DFT results

formula & theory & remark & standard deviation over sites of the lowest single-hop barrier (charge -2, the spare oxide ion moves on) [eV] \\
\hline
interstitial oxygen in amorphous InGaZnO₄ quenched at 270 K/ps & HSE06 (relaxed in HSE06) & a learned potential made the glass; not checked against measurements; it may sooner change its charge at some sites; a lower hop is often missed & 0.30 \\